Simulation summary

Calculations on V_O–F complex near the a-La$_{2}$O$_{3}$/a-SiO$_{2}$ interface (in the amorphous La$_{2}$O$_{3}$, 6.1 Å away from interface 1) with hybrid DFT (HSE06) (remark: one site in one model; a metastable level; includes a wider rearrangement of the stack; involves a charge at which the stack's own anions bond to each other; this method missed its lab check) yield a thermodynamic transition level ε(+3/+2) relative to the valence band maximum of amorphous La$_{2}$O$_{3}$ of 1.86 eV.